With the study of a defect in HSE06 (in r2SCAN+rVV10's lattice), we obtain for interstitial H in ScTeBr (space group Pmmn) a HSE06 ΔE_form(H_i, q = +1) at the top of the valence band with the chemical potential taken from H2 gas of 1.24 eV.
Calculations on the point defect H(i) in CuIn2AsS2 (space group No. 119) with the study of a defect in HSE06 (with r2SCAN's lattice and size correction) yield a HSE06 ΔE_form(H_i, q = +1) at the top of the valence band with the chemical potential taken from H2 gas of 0.70 eV.
Calculations on interstitial H in MgHg4Se5 (space group I-4m2) with the study of a defect in HSE06 (with r2SCAN+rVV10's lattice and size correction) yield a HSE06 ΔE_form(H_i, q = +1) at the top of the valence band with the chemical potential taken from H2 gas of 0.47 eV.